Relaxed structures from a DFT study of the recoil ejection of IrO from the surface of Ir(111), with a quarter layer of O in fcc hollows (2×2)

They can include metastable forms, forms that only their symmetry keeps from distorting, and reference structures, such as a clean host or a free molecule. Many lattices were held, and may come from another functional. Learned potentials proposed many of the starting structures, and made any amorphous part.

A slab (64 Ir and 4 O atoms), relaxed in r2SCAN with the first 32 atoms held:
68
Lattice="10.8436 0 0 -5.4218 9.3909 0 0 0 21.8" pbc="T T F"
Ir 0 1.565 2
Ir 2.711 1.565 2
Ir 5.422 1.565 2
Ir 8.133 1.565 2
Ir -1.355 3.913 2
Ir 1.355 3.913 2
Ir 4.066 3.913 2
Ir 6.777 3.913 2
Ir -2.711 6.261 2
Ir 0 6.261 2
Ir 2.711 6.261 2
Ir 5.422 6.261 2
Ir -4.066 8.608 2
Ir -1.355 8.608 2
Ir 1.355 8.608 2
Ir 4.066 8.608 2
Ir 1.355 0.783 4.213
Ir 4.066 0.783 4.213
Ir 6.777 0.783 4.213
Ir 9.488 0.783 4.213
Ir 0 3.13 4.213
Ir 2.711 3.13 4.213
Ir 5.422 3.13 4.213
Ir 8.133 3.13 4.213
Ir -1.356 5.478 4.213
Ir 1.355 5.478 4.213
Ir 4.066 5.478 4.213
Ir 6.777 5.478 4.213
Ir -2.711 7.826 4.213
Ir 0 7.826 4.213
Ir 2.711 7.826 4.213
Ir 5.422 7.826 4.213
Ir -1.349 2.348 6.404
Ir 1.361 2.344 6.419
Ir 4.073 2.347 6.404
Ir 6.783 2.344 6.419
Ir -2.702 4.69 6.399
Ir 0.003 4.69 6.404
Ir 2.72 4.69 6.399
Ir 5.425 4.69 6.404
Ir -4.06 7.043 6.404
Ir -1.35 7.04 6.419
Ir 1.362 7.043 6.404
Ir 4.072 7.04 6.419
Ir -5.412 9.386 6.399
Ir -2.707 9.386 6.404
Ir 0.009 9.386 6.399
Ir 2.714 9.386 6.404
Ir -1.354 3.912 8.594
Ir 4.068 3.912 8.594
Ir -4.065 8.607 8.594
Ir 1.357 8.607 8.594
Ir 0.055 1.596 8.664
Ir 2.654 1.598 8.668
Ir 5.477 1.596 8.664
Ir 8.075 1.598 8.668
Ir 1.356 3.849 8.664
Ir 6.778 3.849 8.664
Ir -2.656 6.291 8.664
Ir -0.057 6.293 8.668
Ir 2.766 6.291 8.664
Ir 5.365 6.294 8.668
Ir -1.355 8.545 8.664
Ir 4.067 8.545 8.664
O 4.066 0.782 9.887
O 9.488 0.783 9.887
O 1.356 5.478 9.887
O 6.777 5.478 9.887
